Computed values

Formula; Space group; Method; Shear modulus [GPa]; Young's modulus [GPa]; Poisson ratio; Density [g/cm³]; Hydrostatic bulk modulus [GPa]; Universal anisotropy index; measured
NiCo₂ScB; P4/mmm; r²SCAN; 87.7; 220; 0.26; 6.65; 151; 0.96; -
NiFe₄; Fmmm; r²SCAN; 54.7; 149; 0.36; 8.13; 180; 5.5; Fe0.8Ni0.2 (alloy, ε (hcp), P63/mmc): bulk modulus = 171.8 GPa (high-pressure phase, extrapolated to zero pressure, diamond-anvil XRD)
Li2MnP2O7; P21/c; r²SCAN+U; 39.9; 102; 0.28; 3.03; 76.4; 0.11; -
MnZrScSi₂; C2/m; r²SCAN; 89.0; 214; 0.20; 4.87; 119; 0.10; -
NaAgS₂O₃·H₂O; Pc; r²SCAN; 11.7; 31.4; 0.34; 3.19; 32.4; 0.49; -
LiEu2Si3; C2/m; r²SCAN; 43.6; 104; 0.19; 5.05; 55.1; 0.19; -
TiCrGeC; P-3m1; r²SCAN; 102; 251; 0.24; 6.03; 159; 0.04; -
Ta2NbW; Fm-3m; r²SCAN; 63.1; 173; 0.37; 15.3; 222; 0.13; -
Fe₅YB₂; Immm; r²SCAN; 102; 256; 0.25; 6.87; 168; 0.95; -
SrGaSi; P-6m2; r²SCAN; 46.1; 110; 0.19; 4.30; 56.6; 0.21; -
YCa₂SbO₆; R3̄; r²SCAN; 77.0; 196; 0.27; 4.80; 140; 0.27; -
Ti₃PdS₆; R3̄; r²SCAN; 36.7; 93.8; 0.28; 4.06; 68.7; 1.3; -
AlAgNi₆; P4/mmm; r²SCAN; 77.1; 203; 0.32; 8.74; 188; 1.3; -
In₆Pt₄Ba; P6̄m2; r²SCAN; 39.8; 106; 0.33; 11.3; 106; 0.03; -
Sc₄C₂F; R3̄m; r²SCAN; 52.1; 132; 0.27; 3.51; 93.6; 1.4; -
Al₂Pd₈Sb; C2/m; r²SCAN; 37.7; 104; 0.38; 10.1; 138; 1.0; -